r²SCAN+rVV10 run on a shorted capacitor of wurtzite AlN (0001) between MoO2-ended SrMoO3(001) electrodes, 8 cation planes thick, cubic perovskite SrMoO3 strained to fit the film, single domain, at the interface that the polarization points away from (remark: not checked against measurements; an electrode reconstructed; an interface reacted) finished: 2D density of Al(film)···O(electrode) close contacts = 4.0 per nm², shortest Al(film)–O(electrode) distance = 1.80 Å, average length of interfacial contacts between Al atoms of the film and O atoms of the electrode = 1.82 Å, 2D density of N(film)···Mo(electrode) close contacts = 10.7 per nm², shortest N(film)–Mo(electrode) distance = 1.88 Å, average length of interfacial contacts between N atoms of the film and Mo atoms of the electrode = 2.08 Å